bare Cu(110) slab, surface Cu atom (bonded to 11 Cu, and to Si of the adsorbate; 1.1 Å below the adsorbate-free surface's top heavy atom) beside the adsorbed product of the step SiH4 → SiH3* + H*, coverage 0.93 per nm² / r2SCAN ΔSCF on r2SCAN+rVV10 geometries (remark: its lab check passed, but had no case like this; the product may have lower forms) / E_B(Cu 2p3/2) (E_F = 0, calibrated to one experimental line) 933.04 eV / Cu 2p3/2 chemical shift referenced to the substrate's own Cu 2p3/2 line 0.23 eV / initial-state contribution to the Cu 2p3/2 core-level shift relative to the substrate peak 0.31 eV / ΔBE_final(Cu 2p3/2) vs. substrate peak -0.08 eV